copper indium aluminum oxide Cu₄In₃AlO₈ (space group C2/m)
functional: DFT-PBEsol
remark: doubtful
direction-averaged hole mass mh (harmonic mean): 3.269 m0

TlSbO2 (space group P4mm)
functional: DFT-PBE
direction-averaged hole mass mh (harmonic mean): 0.779 m0

scandium telluride Sc₂Te₃, 2D sheet, +1% uniaxial strain along a shortest lattice vector
functional: DFT-PBE
direction-averaged hole mass mh (harmonic mean): 0.175 m0
strain-induced change in total energy: 0.526 meV/atom
uniaxial stress (tension positive): 0.605 N/m

Hf₃ZrS₆Se₂ (space group Pm)
functional: optB86b-vdW
direction-averaged hole mass mh (harmonic mean): 0.400 m0

Ba2ScNbO6 (space group Pmm2), +2.4% biaxial strain in the (010) plane, other dimensions held
functional: DFT-PBE
direction-averaged hole mass mh (harmonic mean): 1.694 m0

KLaSTe (space group R3m)
functional: DFT-PBE
direction-averaged hole mass mh (harmonic mean): 0.639 m0
Voigt–Reuss–Hill shear modulus: 18.31 GPa
Young's modulus E in the Hill approximation: 45.72 GPa
C11: 62.90 GPa
C12: 19.46 GPa

tin oxide SnO, 2D sheet, +4% uniaxial strain in its plane, at right angles to a shortest lattice vector
functional: WC
direction-averaged hole mass mh (harmonic mean): 0.990 m0
strain-induced change in total energy: 0.325 meV/atom
uniaxial stress (tension positive): 0.144 N/m

cadmium zinc selenide CdZn₃Se₄ (space group Pmm2), +3.6% biaxial strain in the (100) plane
functional: PBE+D3
direction-averaged hole mass mh (harmonic mean): 0.165 m0

Al6Se5S (space group Cm)
functional: r²SCAN+rVV10
direction-averaged hole mass mh (harmonic mean): 0.472 m0

LiBS₂ (space group R3m), at 6 GPa
functional: AM05
direction-averaged hole mass mh (harmonic mean): 0.788 m0

InGaSSe, sheet, -0.5% biaxial strain in its plane
functional: DFT-r2SCAN
direction-averaged hole mass mh (harmonic mean): 2.907 m0
strain-induced change in total energy: 0.552 meV/atom
average in-plane stress (tensile positive): -0.481 N/m

aluminum indium gallium oxide AlInGa₂O₆ (space group R3)
functional: DFT (LDA)
remark: doubtful
direction-averaged hole mass mh (harmonic mean): 1.610 m0